Calculated properties

formula; method; remark; result
pseudomorphic W on bare WC(0001), ending in W; PBEsol; the same calculation in r2SCAN+rVV10 missed its lab check on wetting; "energy per atom to add monolayer 1 from the unstrained bulk metal (negative if it wets) 0.59 eV; energy per atom to add monolayer 2 from the unstrained bulk metal 0.14 eV; energy per atom to add monolayer 3 from the unstrained bulk metal 0.35 eV; change in surface energy from the first monolayer, against the bulk metal 1.29 J/m²; binding energy per atom of the first monolayer against free atoms (positive if bound) 8.55 eV"
pseudomorphic Zn on Au(100); r2SCAN+rVV10; this method missed its lab check on wetting; "energy per atom to add monolayer 1 from the unstrained bulk metal (negative if it wets) -0.14 eV; energy per atom to add monolayer 2 from the unstrained bulk metal -0.05 eV; energy per atom to add monolayer 3 from the unstrained bulk metal 0.05 eV; change in surface energy from the first monolayer, against the bulk metal -0.28 J/m²; binding energy per atom of the first monolayer against free atoms (positive if bound) 1.83 eV; energy per atom to bury the first monolayer under the substrate's top layer -0.50 eV"
Pt grown pseudomorphically on monolayer MoS2; PBEsol; the same calculation in r2SCAN+rVV10 missed its lab check on wetting; "energy per atom to add monolayer 1 from the unstrained bulk metal (negative if it wets) 1.91 eV; energy per atom to add monolayer 2 from the unstrained bulk metal 0.31 eV; energy per atom to add monolayer 3 from the unstrained bulk metal 0.22 eV; change in surface energy from the first monolayer, against the bulk metal 3.58 J/m²"
pseudomorphic Mo/Al(111); PBEsol; the same calculation in r2SCAN+rVV10 missed its lab check on wetting; "energy per atom to add monolayer 1 from the unstrained bulk metal (negative if it wets) 1.03 eV; energy per atom to add monolayer 2 from the unstrained bulk metal 0.09 eV; energy per atom to add monolayer 3 from the unstrained bulk metal 0.35 eV; change in surface energy from the first monolayer, against the bulk metal 2.35 J/m²; binding energy per atom of the first monolayer against free atoms (positive if bound) 6.09 eV; energy per atom to bury the first monolayer under the substrate's top layer -1.09 eV"
pseudomorphic Ni on monolayer h-BN; r2SCAN+rVV10; this method missed its lab check on wetting; "energy per atom to add monolayer 1 from the unstrained bulk metal (negative if it wets) 1.41 eV; energy per atom to add monolayer 2 from the unstrained bulk metal -0.06 eV; energy per atom to add monolayer 3 from the unstrained bulk metal -0.01 eV; change in surface energy from the first monolayer, against the bulk metal 4.18 J/m²; binding energy per atom of the first monolayer against free atoms (positive if bound) 3.44 eV"
pseudomorphic Pb/Mo(100); r2SCAN+rVV10; "this method missed its lab check on wetting; the slab's magnetism may be an artefact"; "energy per atom to add monolayer 1 from the unstrained bulk metal (negative if it wets) -1.26 eV; energy per atom to add monolayer 2 from the unstrained bulk metal -0.07 eV; energy per atom to add monolayer 3 from the unstrained bulk metal 0.25 eV; change in surface energy from the first monolayer, against the bulk metal -2.05 J/m²; binding energy per atom of the first monolayer against free atoms (positive if bound) 4.36 eV; energy per atom to bury the first monolayer under the substrate's top layer 3.37 eV"
pseudomorphic Cu/Ni(111); r2SCAN+rVV10; this method missed its lab check on wetting; "energy per atom to add monolayer 1 from the unstrained bulk metal (negative if it wets) -0.11 eV; change in surface energy from the first monolayer, against the bulk metal -0.35 J/m²; binding energy per atom of the first monolayer against free atoms (positive if bound) 4.25 eV; energy per atom to bury the first monolayer under the substrate's top layer 0.24 eV"
pseudomorphic V on Rh(100); PBEsol; the same calculation in r2SCAN+rVV10 missed its lab check on wetting; "energy per atom to add monolayer 1 from the unstrained bulk metal (negative if it wets) -0.12 eV; change in surface energy from the first monolayer, against the bulk metal -0.27 J/m²; energy per atom to bury the first monolayer under the substrate's top layer -1.12 eV"
pseudomorphic Au overlayer on clean TaC(100); rev-vdW-DF2; the same calculation in r2SCAN+rVV10 missed its lab check on wetting; "energy per atom to add monolayer 1 from the unstrained bulk metal (negative if it wets) 0.46 eV; energy per atom to add monolayer 2 from the unstrained bulk metal -0.11 eV; energy per atom to add monolayer 3 from the unstrained bulk metal -0.03 eV; change in surface energy from the first monolayer, against the bulk metal 0.74 J/m²; binding energy per atom of the first monolayer against free atoms (positive if bound) 2.91 eV"
pseudomorphic Au on Ir(100); r2SCAN+rVV10; this method missed its lab check on wetting; "energy per atom to add monolayer 1 from the unstrained bulk metal (negative if it wets) -0.53 eV; energy per atom to add monolayer 2 from the unstrained bulk metal -0.01 eV; energy per atom to add monolayer 3 from the unstrained bulk metal 0.04 eV; change in surface energy from the first monolayer, against the bulk metal -1.15 J/m²; binding energy per atom of the first monolayer against free atoms (positive if bound) 4.35 eV; energy per atom to bury the first monolayer under the substrate's top layer 1.64 eV"
pseudomorphic Ir on monolayer WS2; r2SCAN+rVV10; this method missed its lab check on wetting; "energy per atom to add monolayer 1 from the unstrained bulk metal (negative if it wets) 3.13 eV; energy per atom to add monolayer 2 from the unstrained bulk metal 0.74 eV; energy per atom to add monolayer 3 from the unstrained bulk metal 0.71 eV; change in surface energy from the first monolayer, against the bulk metal 5.76 J/m²; binding energy per atom of the first monolayer against free atoms (positive if bound) 4.45 eV"
pseudomorphic Ti on Ag(110); rev-vdW-DF2; the same calculation in r2SCAN+rVV10 missed its lab check on wetting; "energy per atom to add monolayer 1 from the unstrained bulk metal (negative if it wets) 1.02 eV; energy per atom to add monolayer 2 from the unstrained bulk metal 0.06 eV; energy per atom to add monolayer 3 from the unstrained bulk metal -0.31 eV; change in surface energy from the first monolayer, against the bulk metal 1.37 J/m²; binding energy per atom of the first monolayer against free atoms (positive if bound) 4.36 eV; energy per atom to bury the first monolayer under the substrate's top layer -0.57 eV"
pseudomorphic Ni/Pd(110); PBEsol; the same calculation in r2SCAN+rVV10 missed its lab check on wetting; "energy per atom to add monolayer 1 from the unstrained bulk metal (negative if it wets) 0.23 eV; energy per atom to add monolayer 2 from the unstrained bulk metal 0.56 eV; change in surface energy from the first monolayer, against the bulk metal 0.35 J/m²; binding energy per atom of the first monolayer against free atoms (positive if bound) 5.23 eV; energy per atom to bury the first monolayer under the substrate's top layer 0.03 eV"
pseudomorphic Rh/Hf(0001); RPBE; "the same calculation in r2SCAN+rVV10 missed its lab check on wetting; the slab's magnetism may be an artefact"; "energy per atom to add monolayer 1 from the unstrained bulk metal (negative if it wets) -1.00 eV; energy per atom to add monolayer 2 from the unstrained bulk metal 1.33 eV; energy per atom to add monolayer 3 from the unstrained bulk metal 0.37 eV; change in surface energy from the first monolayer, against the bulk metal -1.76 J/m²; binding energy per atom of the first monolayer against free atoms (positive if bound) 5.98 eV; energy per atom to bury the first monolayer under the substrate's top layer 0.03 eV"
pseudomorphic Ti/Au(110); rev-vdW-DF2; the same calculation in r2SCAN+rVV10 missed its lab check on wetting; "energy per atom to add monolayer 1 from the unstrained bulk metal (negative if it wets) -0.02 eV; energy per atom to add monolayer 2 from the unstrained bulk metal 0.33 eV; energy per atom to add monolayer 3 from the unstrained bulk metal -0.46 eV; change in surface energy from the first monolayer, against the bulk metal -0.03 J/m²; binding energy per atom of the first monolayer against free atoms (positive if bound) 5.41 eV; energy per atom to bury the first monolayer under the substrate's top layer -0.81 eV"
pseudomorphic Nb/Mg(0001); rev-vdW-DF2; the same calculation in r2SCAN+rVV10 missed its lab check on wetting; "energy per atom to add monolayer 1 from the unstrained bulk metal (negative if it wets) 1.85 eV; energy per atom to add monolayer 2 from the unstrained bulk metal -0.30 eV; energy per atom to add monolayer 3 from the unstrained bulk metal 0.23 eV; change in surface energy from the first monolayer, against the bulk metal 3.36 J/m²; energy per atom to bury the first monolayer under the substrate's top layer -0.75 eV"
pseudomorphic Ta on Ru(0001); RPBE; the same calculation in r2SCAN+rVV10 missed its lab check on wetting; "energy per atom to add monolayer 1 from the unstrained bulk metal (negative if it wets) 0.29 eV; energy per atom to add monolayer 2 from the unstrained bulk metal 0.30 eV; energy per atom to add monolayer 3 from the unstrained bulk metal 0.44 eV; change in surface energy from the first monolayer, against the bulk metal 0.71 J/m²; binding energy per atom of the first monolayer against free atoms (positive if bound) 7.19 eV; energy per atom to bury the first monolayer under the substrate's top layer -0.21 eV"
pseudomorphic V on Ta(100); rev-vdW-DF2; the same calculation in r2SCAN+rVV10 missed its lab check on wetting; "energy per atom to add monolayer 1 from the unstrained bulk metal (negative if it wets) 0.04 eV; energy per atom to add monolayer 2 from the unstrained bulk metal 0.17 eV; energy per atom to add monolayer 3 from the unstrained bulk metal 0.14 eV; change in surface energy from the first monolayer, against the bulk metal 0.06 J/m²; energy per atom to bury the first monolayer under the substrate's top layer -0.01 eV"
pseudomorphic Au/Pt(110); rev-vdW-DF2; the same calculation in r2SCAN+rVV10 missed its lab check on wetting; "energy per atom to add monolayer 1 from the unstrained bulk metal (negative if it wets) -0.48 eV; energy per atom to add monolayer 2 from the unstrained bulk metal -0.05 eV; energy per atom to add monolayer 3 from the unstrained bulk metal -0.05 eV; change in surface energy from the first monolayer, against the bulk metal -0.70 J/m²; binding energy per atom of the first monolayer against free atoms (positive if bound) 3.85 eV; energy per atom to bury the first monolayer under the substrate's top layer 0.65 eV"
pseudomorphic Mo film on the bare Ta-terminated θ-TaN(0001) surface; r2SCAN+rVV10; "this method missed its lab check on wetting; the slab's magnetism may be an artefact"; "energy per atom to add monolayer 1 from the unstrained bulk metal (negative if it wets) 0.20 eV; energy per atom to add monolayer 2 from the unstrained bulk metal 0.16 eV; energy per atom to add monolayer 3 from the unstrained bulk metal 0.34 eV; change in surface energy from the first monolayer, against the bulk metal 0.43 J/m²; binding energy per atom of the first monolayer against free atoms (positive if bound) 5.79 eV"
pseudomorphic Ti/W(110); rev-vdW-DF2; the same calculation in r2SCAN+rVV10 missed its lab check on wetting; "energy per atom to add monolayer 1 from the unstrained bulk metal (negative if it wets) -0.69 eV; energy per atom to add monolayer 2 from the unstrained bulk metal 0.06 eV; energy per atom to add monolayer 3 from the unstrained bulk metal 0.07 eV; change in surface energy from the first monolayer, against the bulk metal -1.55 J/m²; binding energy per atom of the first monolayer against free atoms (positive if bound) 6.07 eV; energy per atom to bury the first monolayer under the substrate's top layer 0.39 eV"
pseudomorphic W/Pt(100); rev-vdW-DF2; the same calculation in r2SCAN+rVV10 missed its lab check on wetting; "energy per atom to add monolayer 1 from the unstrained bulk metal (negative if it wets) 0.66 eV; energy per atom to add monolayer 2 from the unstrained bulk metal -0.01 eV; energy per atom to add monolayer 3 from the unstrained bulk metal 0.52 eV; change in surface energy from the first monolayer, against the bulk metal 1.35 J/m²; binding energy per atom of the first monolayer against free atoms (positive if bound) 8.07 eV; energy per atom to bury the first monolayer under the substrate's top layer -1.77 eV"
pseudomorphic Nb/Ti(0001); r2SCAN+rVV10; "this method missed its lab check on wetting; the slab's magnetism may be an artefact"; "energy per atom to add monolayer 1 from the unstrained bulk metal (negative if it wets) 0.33 eV; energy per atom to add monolayer 2 from the unstrained bulk metal 0.10 eV; energy per atom to add monolayer 3 from the unstrained bulk metal 0.12 eV; change in surface energy from the first monolayer, against the bulk metal 0.71 J/m²; binding energy per atom of the first monolayer against free atoms (positive if bound) 6.43 eV; energy per atom to bury the first monolayer under the substrate's top layer -0.15 eV"
pseudomorphic Ta on monolayer WS2; rev-vdW-DF2; the same calculation in r2SCAN+rVV10 missed its lab check on wetting; "energy per atom to add monolayer 1 from the unstrained bulk metal (negative if it wets) 2.22 eV; energy per atom to add monolayer 2 from the unstrained bulk metal -0.11 eV; energy per atom to add monolayer 3 from the unstrained bulk metal 0.14 eV; change in surface energy from the first monolayer, against the bulk metal 4.08 J/m²; binding energy per atom of the first monolayer against free atoms (positive if bound) 6.03 eV"